| Formula | Symmetry | Method | Density of states within about 0.2 eV of the Fermi level [states/eV per atom] |
|---|---|---|---|
| CaMg | Pnma, No. 62 | AM05 | 0.717 |